Calculated properties

[r²SCAN+rVV10] 3-cation-layer unsupported (110) slab of polar Pmn2_1 HfO2, indexed with a = 3.4 Å, b = 5.1 Å, c = 3.8 Å, no adsorbates (remark: not checked against measurements; the k-mesh can miss a band edge): ionisation energy (mean of both faces) = 6.80 eV, electron affinity (mean of both faces) = 2.71 eV, theoretical band gap (counting any surface states) = 4.10 eV
[one-shot HSE06 on r²SCAN+rVV10 orbitals and geometries] a free-standing (001) film of 8 cation layers cut from polar orthorhombic (Pca21) ZrO2, polar axis c, with 1 × (F⁻ added on the positive face and O replaced by F on the negative face) per 27 Å² cell (remark: this method missed its lab check; the k-mesh can miss a band edge): ionisation energy (from the bulk band edge, polarization's positive face) = 7.38 eV, ionisation energy (from the bulk band edge, polarization's negative face) = 8.30 eV